Compound, Symmetry, System, Functional, Holes' deformation potential [eV]
Ca2Ni3O8, C2/m, "temperature: 600, bands: hse06, carriers: holes, doping: 19", "strained cells' levels (r2SCAN, without spin-orbit coupling)", 1.2
LiMg2InSb4, Pc, "temperature: 600, bands: hse06, carriers: holes, doping: 19", "strained cells' levels (r2SCAN, without spin-orbit coupling)", 1.1